## BaHPO3 (R3m)
DD-r2SCANH with spin-orbit coupling results
excess of the least direct gap over the band gap by DD-r2SCANH: 0.76 eV